DFT results

Compound, Space group, Theory, Result
NpO6RhSr, "P-31c, No. 163", r²SCAN, electron mass m* in the basal (ab) plane 21 m0
Na4Pu3SbS8, R-3m, r²SCAN shifted to the HSE06 gap, refractive index perpendicular to the c axis at 589 nm 2.64; refractive index n in the crystallographic c direction at λ = 589 nm 2.27
PdRhY2, "Fm-3m, No. 225", r²SCAN, unscreened Drude plasma energy 5.71 eV; energy of the lowest plasmon mode 10.34 eV; plasmonic quality factor −ε_1/ε_2 at 633 nm 0.46; solar-weighted absorptance of an optically thick sample 40 %; daylight transmission at 10 nm thickness 42 %; average interband ε₂ between 800 and 2500 nm 23
TiNbVAl, F-43m, r²SCAN, real part of the dielectric function at 633 nm 6.7; imaginary dielectric function ε_2(633 nm) 32
Hf3MoRu2, "P4/mmm, No. 123", r²SCAN, distance between the nearest hafnium and ruthenium atoms 2.79 Å; distance between the nearest hafnium and molybdenum atoms 2.85 Å
Al4GePd3Sr2, "P-4m2, No. 115", r²SCAN, occupation n_4p per Ge atom 3.1; E_F-referenced center of mass of the occupied Ge 4p partial DOS -3.40 eV
Fe5P3Tb, "Pnma, No. 62", r²SCAN, average net Bader charge per Tb atom 1.56 e; average net Bader charge per Fe atom 0.42 e; average net Bader charge per P atom -1.22 e
B2 ruthenium monosilicide, -, r²SCAN, real part of the dielectric function at 633 nm 6.5; imaginary dielectric function ε_2(633 nm) 11
BrF6Rb2, "C2/m, No. 12", HSE06, theoretical bandgap 2.34 eV
O7P2Sb, "P2_1, No. 4", r²SCAN, average electron effective mass 1.80 m0
Hf5PdRu4, "P4/mmm, No. 123", r²SCAN, heat of formation -0.80 eV per atom
B2PtRh4, "Ima2, No. 46", r²SCAN, optical reflectivity R at 450 nm 58 %; optical reflectivity R at 550 nm 62 %; optical reflectivity R at 633 nm 67 %; optical reflectivity R at 650 nm 68 %